- polar orthorhombic (Pca21) ZrO2 with Ga on 6.25% of the cation sites and Ta on 6.25% of the cation sites, stress-free, one quasi-random Zr28Ga2Ta2O64 cell, uniform polarization reversal with the polar and spacer layers swapping roles: r2SCAN (remark: not checked against measurements) energy of the polarization-reversed state with respect to the starting state, for a fixed dopant arrangement 8.4 meV per formula unit, spontaneous polarisation along c, taken as half the switched charge 44.8 μC cm⁻²
- Ni-doped polar orthorhombic ZrO2 (Pca2₁) with Ni on 3.12% of cation sites and charge-compensating vacancies on 1.56% of O sites, zero stress, single Zr31NiO63 SQS, homogeneous polarization switching via the tetragonal phase: LDA (remark: not checked against measurements) energy of the polarization-reversed state with respect to the starting state, for a fixed dopant arrangement 15.1 meV per formula unit, spontaneous polarisation along c, taken as half the switched charge 50.8 μC cm⁻²
- Sr-doped polar orthorhombic ZrO2 (Pca2₁) with Sr on 3.12% of cation sites and charge-compensating vacancies on 1.56% of O sites, (001)-oriented film at 0% epitaxial strain, biaxial, one Zr31SrO63 special quasirandom structure, uniform switching through the t-phase: r2SCAN (remark: not checked against measurements) energy of the polarization-reversed state with respect to the starting state, for a fixed dopant arrangement 23.8 meV per formula unit, spontaneous polarisation along c, taken as half the switched charge 46.3 μC cm⁻²
- polar orthorhombic Hf0.5Zr0.5O2 (space group Pca2_1) with 3.12% of the cations replaced by Gd and 1.56% of the anions replaced by F, zero stress, single Zr16Hf15GdO63F SQS cell, homogeneous polarization switching with polar and spacer layers interchanged: r2SCAN (remark: not checked against measurements) energy of the polarization-reversed state with respect to the starting state, for a fixed dopant arrangement 14.8 meV per formula unit, spontaneous polarisation along c, taken as half the switched charge 50.3 μC cm⁻²